Calculated properties

[r2SCAN shifted to the HSE06 gap] Nb2Ni3Se8 (Pbam): RI (long-wavelength limit) = 3.93, high-frequency dielectric constant ε∞ = 15.5, real part of the complex refractive index at 589 nm = 3.71, long-wavelength Δn = 0.157, birefringence value (Δn) at λ = 589 nm = 0.732, energy at which direct absorption first reaches 1 per micrometre = 0.98 eV
[r2SCAN+rVV10 shifted to the HSE06 gap] C26H36N2O6P2 (P-1): RI (long-wavelength limit) = 1.65, high-frequency dielectric constant ε∞ = 2.72, real part of the complex refractive index at 589 nm = 1.67, long-wavelength Δn = 0.141, birefringence value (Δn) at λ = 589 nm = 0.156, νd = 40
[r2SCAN shifted to the HSE06 gap] Cs2 F4 Mo1 O2 (Cmc2₁): RI (long-wavelength limit) = 1.68, high-frequency dielectric constant ε∞ = 2.84, real part of the complex refractive index at 589 nm = 1.71, long-wavelength Δn = 0.176, birefringence value (Δn) at λ = 589 nm = 0.194, νd = 40
[r2SCAN shifted to the HSE06 gap with spin–orbit coupling] H6 Ir1 K1 Sr1 (F4̄3m): RI (long-wavelength limit) = 1.86, high-frequency dielectric constant ε∞ = 3.47, real part of the complex refractive index at 589 nm = 1.90, νd = 32, energy at which direct absorption first reaches 1 per micrometre = 4.92 eV, calculated absorption onset relative to the band gap = 0.71 eV
[r2SCAN+rVV10 shifted to the HSE06 gap] C₄H₆NiS₆ (P2₁/c): RI (long-wavelength limit) = 2.18, high-frequency dielectric constant ε∞ = 4.76, real part of the complex refractive index at 589 nm = 2.61, long-wavelength Δn = 0.545, birefringence value (Δn) at λ = 589 nm = 1.155, energy at which direct absorption first reaches 1 per micrometre = 2.01 eV
[r2SCAN shifted to the HSE06 gap] Li2 Mg1 Np1 S4 (P2/m): RI (long-wavelength limit) = 2.34, high-frequency dielectric constant ε∞ = 5.48, real part of the complex refractive index at 589 nm = 2.49, long-wavelength Δn = 0.144, birefringence value (Δn) at λ = 589 nm = 0.182, energy at which direct absorption first reaches 1 per micrometre = 2.70 eV
[r2SCAN shifted to the HSE06 gap] Ag3 As1 Cl2 F6 (C2/m): RI (long-wavelength limit) = 1.70, high-frequency dielectric constant ε∞ = 2.90, real part of the complex refractive index at 589 nm = 1.73, long-wavelength Δn = 0.077, birefringence value (Δn) at λ = 589 nm = 0.083, νd = 36
[r2SCAN shifted to the HSE06 gap] Ag1 Li5 Se3 (C2/c): RI (long-wavelength limit) = 2.20, high-frequency dielectric constant ε∞ = 4.84, real part of the complex refractive index at 589 nm = 2.32, long-wavelength Δn = 0.023, birefringence value (Δn) at λ = 589 nm = 0.049, νd = 11